## reaction Ru(acac)2(CO)2(g) + 8 O2(g) → Ru(s) + 10 CO2(g) + 2 CO(g) + 7 H2(g), acac: acetylacetonate
RPBE//rev-vdW-DF2 results
remark: this method missed its lab check, putting depositions too far uphill
electronic reaction energy: -28.61 eV
reaction free energy with each gas at 1 bar (200 °C): -35.85 eV
reaction free energy with each gas at 1 bar (300 °C): -37.09 eV
reaction free energy with each gas at 1 bar (400 °C): -38.34 eV

## the reaction MoCp(CO)2(NO)(g) + 3 HCOOH(g) → Mo(s) + HCN(g) + 9 CO(g) + 5 H2(g)
rev-vdW-DF2 results
remark: this method missed its lab check, putting depositions too far uphill
electronic reaction energy: 10.30 eV
reaction free energy with each gas at 1 bar (200 °C): 1.30 eV
reaction free energy with each gas at 1 bar (300 °C): -0.26 eV
reaction free energy with each gas at 1 bar (400 °C): -1.82 eV

## the reaction 3/2 [RhCl(PF3)2]2(g) + 11/4 Si2H6(g) → Rh3Si4(s) + 6 PF3(g) + 3/2 SiCl2(g) + 33/4 H2(g)
rev-vdW-DF2 results
remark: this method missed its lab check, putting depositions too far uphill
electronic reaction energy: -3.09 eV
reaction free energy with each gas at 1 bar (200 °C): -11.07 eV
reaction free energy with each gas at 1 bar (300 °C): -12.55 eV
reaction free energy with each gas at 1 bar (400 °C): -14.03 eV

## the reaction MoO2Cl2(g) + 4 SiHCl3(g) + 3 H2(g) → MoSi2(s) + 2 SiCl3OH(g) + 8 HCl(g)
optB88-vdW//rev-vdW-DF2 results
remark: this method missed its lab check, putting depositions too far uphill
electronic reaction energy: 2.65 eV
reaction free energy with each gas at 1 bar (200 °C): 1.53 eV
reaction free energy with each gas at 1 bar (300 °C): 1.26 eV
reaction free energy with each gas at 1 bar (400 °C): 0.99 eV

## reaction Ni(EtCp)2(g) + 2 SiH4(g) → NiSi2(s) + 2 EtCpH(g) + 3 H2(g), EtCpH: 1-ethylcyclopentadiene
RPBE//rev-vdW-DF2 results
remark: this method missed its lab check, putting depositions too far uphill
electronic reaction energy: -2.07 eV
reaction free energy with each gas at 1 bar (200 °C): -3.09 eV
reaction free energy with each gas at 1 bar (300 °C): -3.31 eV
reaction free energy with each gas at 1 bar (400 °C): -3.53 eV

## RhH(PF3)4(g) + 1/8 (CH3)3CNH2(g) = Rh(s) + 4 PF3(g) + 1/2 CH4(g) + 1/8 NH3(g)
RPBE//rev-vdW-DF2 results
remark: this method missed its lab check, putting depositions too far uphill
electronic reaction energy: 1.13 eV
reaction free energy with each gas at 1 bar (200 °C): -1.66 eV
reaction free energy with each gas at 1 bar (300 °C): -2.20 eV
reaction free energy with each gas at 1 bar (400 °C): -2.72 eV

## reaction 13/3 Al(CH3)3(g) + TiF4(g) → Al3Ti(s) + 4/3 AlF3(g) + 13/2 C2H6(g)
r2SCAN+rVV10//rev-vdW-DF2 results
remark: this method missed its lab check, putting depositions too far uphill
electronic reaction energy: -5.10 eV
reaction free energy with each gas at 1 bar (200 °C): -4.58 eV
reaction free energy with each gas at 1 bar (300 °C): -4.57 eV
reaction free energy with each gas at 1 bar (400 °C): -4.54 eV

## reaction 3 MoCl4(g) + 1/2 Si2Cl6(g) + 15/2 H2(g) → Mo3Si(s) + 15 HCl(g)
RPBE//rev-vdW-DF2 results
remark: this method missed its lab check, putting depositions too far uphill
electronic reaction energy: 2.84 eV
reaction free energy with each gas at 1 bar (200 °C): 0.41 eV
reaction free energy with each gas at 1 bar (300 °C): -0.10 eV
reaction free energy with each gas at 1 bar (400 °C): -0.61 eV

## reaction Co(acac)3(g) + SiCl4(g) + 7/2 H2(g) → CoSi(s) + 6 C2H4(g) + 3 CO2(g) + 4 HCl(g), acac: acetylacetonate
r2SCAN+rVV10//rev-vdW-DF2 results
remark: this method missed its lab check, putting depositions too far uphill
electronic reaction energy: 7.11 eV
reaction free energy with each gas at 1 bar (200 °C): 0.93 eV
reaction free energy with each gas at 1 bar (300 °C): -0.29 eV
reaction free energy with each gas at 1 bar (400 °C): -1.49 eV

## reaction Ir(cod)Cp(g) + 13 (CH3)2NNH2(g) → Ir(s) + 13 CH3NCH2(g) + 13 HCN(g) + 43/2 H2(g), cod: 1,5-cyclooctadiene
RPBE//rev-vdW-DF2 results
remark: this method missed its lab check, putting depositions too far uphill
electronic reaction energy: 17.71 eV
reaction free energy with each gas at 1 bar (200 °C): -12.15 eV
reaction free energy with each gas at 1 bar (300 °C): -17.06 eV
reaction free energy with each gas at 1 bar (400 °C): -22.04 eV

## the reaction Ti(N(CH3)2)2Cl2(g) + 6 SiH3Cl(g) → TiSi2(s) + 2 CH3NCH2(g) + 4 SiCl2(g) + 10 H2(g)
RPBE//rev-vdW-DF2 results
remark: this method missed its lab check, putting depositions too far uphill
electronic reaction energy: 7.79 eV
reaction free energy with each gas at 1 bar (200 °C): 1.65 eV
reaction free energy with each gas at 1 bar (300 °C): 0.55 eV
reaction free energy with each gas at 1 bar (400 °C): -0.57 eV

## reaction Rh(hfac)(CO)2(g) → Rh(s) + 15/4 C(s) + 5/4 CF4(g) + 2 CO2(g) + HF(g), hfac: hexafluoroacetylacetonate
optB88-vdW//rev-vdW-DF2 results
remark: this method missed its lab check, putting depositions too far uphill
electronic reaction energy: -3.15 eV
reaction free energy with each gas at 1 bar (200 °C): -5.20 eV
reaction free energy with each gas at 1 bar (300 °C): -5.60 eV
reaction free energy with each gas at 1 bar (400 °C): -5.99 eV

## reaction Ni(iPr-dad)2(g) + SiHCl3(g) + H2(g) → NiSi(s) + 2 CH3C(CH2)NH2(g) + 2 CH2CNH(g) + 3 C2H4(g) + 3 HCl(g), iPr-dad: 1,4-diisopropyl-1,4-diazabutadiene
r2SCAN+rVV10//rev-vdW-DF2 results
remark: this method missed its lab check, putting depositions too far uphill
electronic reaction energy: 8.19 eV
reaction free energy with each gas at 1 bar (200 °C): 1.78 eV
reaction free energy with each gas at 1 bar (300 °C): 0.56 eV
reaction free energy with each gas at 1 bar (400 °C): -0.65 eV

## the reaction Ir(CH2CHCHCH2)Cp(g) → Ir(s) + 25/4 C(s) + 11/4 CH4(g)
rev-vdW-DF2 results
remark: this method missed its lab check, putting depositions too far uphill
electronic reaction energy: -5.25 eV
reaction free energy with each gas at 1 bar (200 °C): -6.23 eV
reaction free energy with each gas at 1 bar (300 °C): -6.42 eV
reaction free energy with each gas at 1 bar (400 °C): -6.59 eV

## reaction Co(CH2CHCH2)(CO)3(g) + 2 SiH4(g) → CoSi2(s) + 3/4 CH3CHCH2(g) + 3/8 C2H4(g) + 3 CO(g) + 7/2 H2(g)
optB88-vdW//rev-vdW-DF2 results
remark: this method missed its lab check, putting depositions too far uphill
electronic reaction energy: 0.66 eV
reaction free energy with each gas at 1 bar (200 °C): -2.35 eV
reaction free energy with each gas at 1 bar (300 °C): -2.93 eV
reaction free energy with each gas at 1 bar (400 °C): -3.51 eV

## the reaction Ti(C6H6)2(g) + 1/2 [AlCl3]2(g) + 3/2 H2(g) → TiAl(s) + 2 C6H6(g) + 3 HCl(g)
r2SCAN+rVV10//rev-vdW-DF2 results
remark: this method missed its lab check, putting depositions too far uphill
electronic reaction energy: 3.15 eV
reaction free energy with each gas at 1 bar (200 °C): 1.78 eV
reaction free energy with each gas at 1 bar (300 °C): 1.50 eV
reaction free energy with each gas at 1 bar (400 °C): 1.22 eV